DFT results

[r²SCAN] Sc2SbSe [P4/mmm]: ΔHf = -1.44 eV atom⁻¹
[r²SCAN] Zr₃Pt₃ZnIn₂ [Amm2]: ΔHf = -0.92 eV atom⁻¹
[r2SCAN+U] Sr₂NiO₃Cl [P4/nmm]: ΔHf = -2.34 eV atom⁻¹
[r²SCAN] YIrH₆ [R3̄m]: ΔHf = -0.53 eV atom⁻¹